First-principles data

Calculations on antimony substituting for gallium (Sb_{Ga}) in gallium phosphide (GaP) (charge state +2) with r²SCAN yield a Sb–P distance to the 4 nearest P neighbors of 2.50 Å and a longitudinal force constant ΦL(Sb–P) for the 4 P atoms nearest to Sb of 7.1 eV/Å².
Calculations on antimony substituting for indium (Sb_{In}) in indium phosphide (InP) (q = +1, 1 unpaired spin) with PBEsol (remark: from a small supercell, whose images affect the defect strongly) yield a Sb–P distance to the 3 nearest P neighbors of 2.61 Å, a longitudinal force constant ΦL(Sb–P) for the 3 P atoms nearest to Sb of 4.4 eV/Å², a distance between Sb and its 4th closest P neighbour of 2.61 Å and a Sb–P stretching force constant for the 4th nearest P atom of 4.8 eV/Å².